Computed values

compound & symmetry & system & functional & remark & result \\
\hline
D019 WIr3 & P63/mmc & Mn_W, 8.33% Mn-doped & DFT-r2SCAN & - & electronic DOS in a window of about ±0.4 eV centered on the Fermi energy 0.505 states/eV per atom; degree of spin polarisation around EF 4.30 %; total magnetization of the cell 4.519 Bohr magnetons; max. atomic spin moment ms 4.017 Bohr magnetons \\
ScNbAs & P4/nmm & Sn_Nb, substituted fraction x = 1/8 & DFT-r2SCAN & - & electronic DOS in a window of about ±0.4 eV centered on the Fermi energy 0.589 states/eV per atom \\
Sr4Cu3Ga & Pmm2 & - & r2SCAN+SOC & - & electronic DOS in a window of about ±0.4 eV centered on the Fermi energy 0.649 states/eV per atom \\
Zr5TaZn4 & P4/mmm & neutral Ta_Zn (next to 6 Zn and 8 Zr), 40-atom supercell, elemental reference states & r2SCAN+D3(BJ)-ATM & doubtful: it includes the strain energy of another functional's geometry & E_form 1.0 eV \\